r²SCAN predicts that In3TiCu2O6 (C2/m) has a volume of 14.1 Å³ per atom.
GGA-PBEsol predicts that monoclinic calcium gallium fluoride CaGaF5 (C2/m, monoclinic) (remark: doubtful: it relaxed to a cell whose proportions differ from the given one's by over 8%) has a calculated band gap of 5.93 eV.
r²SCAN gives orthorhombic barium titanium oxide Ba2Ti2O5 (Pmmm, orthorhombic) a formation energy of -3.19 eV per atom.
PET-MAD-S 1.6 (machine-learned potential) predicts that cubic FrKAlAgCl6 (F-43m, cubic) has a volume of 26.3 Å³ per atom.
PET-OMat-S (machine-learned potential) predicts that orthorhombic MoTeSe (Pmn2_1, orthorhombic) has a shear modulus (Hill average) of 59.60 GPa, a Young's modulus (Hill average) of 147.4 GPa, a Poisson's ratio (Hill average) of 0.236, a longitudinal speed of sound in a polycrystal of 4.742 km/s, a transverse speed of sound in a polycrystal of 2.787 km/s and an elastic Debye temperature of 329.1 K.
SevenNet-0 (machine-learned potential) gives Ag2InGaO4 (P-3m1) a lowest optical phonon at the zone centre (negative if imaginary) of 26.98 cm⁻¹.
LDA predicts that orthorhombic lead cadmium sulfide Pb2CdS3 (Immm, orthorhombic) (remark: without LO-TO splitting) has a highest zone-center phonon of 236 cm⁻¹.
GGA-PBEsol gives orthorhombic tin selenide SnSe2 (Pbcn, orthorhombic) a reflectance at 589 nm of 43.75 %, a refractive index at 193 nm of 0.921 and an extinction coefficient at 193 nm of 1.843. When SnSe2 (P-3m1) is measured, the refractive index is 2.88 (at 589 nm, least principal value).
r²SCAN gives cubic Au12Zn3Cu intermetallic (Im-3m, cubic) (under biaxial strain of +1.2% in the (001) plane) a density of 16.37 g/cm³, a mean distance to the nearest neighbour of 2.845 Å, a shortest distance from Cu to its first shell of neighbours of 2.850 Å, a longest distance from Cu to its first shell of neighbours of 2.874 Å and a strain normal to the (001) plane of -1.959 %.
GGA-PBEsol predicts that YSc3O6 (R-3) has a bulk modulus of 144 GPa.
LDA gives rhombohedral barium palladium telluride Ba2PdTe (R-3m, rhombohedral) a lowest optical phonon at the zone centre (negative if imaginary) of 67.03 cm⁻¹.
PET-OMAD-S (machine-learned potential) gives orthorhombic Hf2Pt3Cu3 intermetallic (Pmmm, orthorhombic) a volume of 15.0 Å³ per atom.